DFT results

La5YSb6 in C2/m was studied in PET-MAD-S 1.6 (machine-learned potential), where its enthalpy of formation equals -1.49 eV/atom.
Pb4SnSeTe4 in I4/mmm was studied in vdW-DF-cx (remark: doubtful: it includes the strain energy of another functional's geometry), where its enthalpy of formation equals -0.37 eV/atom.
LuSb2O4Cl in P4/mmm was studied in r2SCAN, where its enthalpy of formation equals -2.24 eV/atom.
Ca3HgO in Pm-3m was studied in r2SCAN, where its enthalpy of formation equals -1.52 eV/atom.
Within HSE06, Ag6Si in P4/mmm is found to have an enthalpy of formation of 0.12 eV/atom.
Within PET-OMat-S (machine-learned potential), Co7Pd2 in P-62m is found to have an enthalpy of formation of 0.11 eV/atom.
Within PBEsol, Li2CdGeS3Te in Cm is found to have an enthalpy of formation of -0.74 eV/atom.
Within PET-OMat-S (machine-learned potential), ordered TiCoSi0.5Ge0.5 in Pmc2_1 (Pmc21 order with 25% unlike pairs) is found to have an enthalpy of formation of -0.72 eV/atom.